DFT results

With PBEsol, we obtain for NiPtCo6 (C2/m, no. 12) (-1.2% [100] uniaxial strain) a lattice constant a of 7.796 Å, a lattice constant b of 3.565 Å, a lattice constant c of 7.110 Å, a density of 11.42 g/cm³, a mean distance to the nearest neighbour of 2.422 Å and a shortest distance from Ni to its first shell of neighbours of 2.425 Å.

Calculations on Mg2Fe2OTe3 (P-4m2, no. 115) (parallel magnetic moments) with PBEsol yield a net moment of 0.78 μB per atom.

With r2SCAN, we obtain for GaPtMg (I4mm, no. 107) a reflectance at 589 nm of 47.45 %, a refractive index at 589 nm of 3.138, an extinction coefficient at 589 nm of 2.601 and an extinction coefficient at 193 nm of 2.181.

Calculations on W7Hf2 (P-3m1, no. 164) (-2% (0001) biaxial strain) with PBEsol yield a volume of 16.1 Å³ per atom.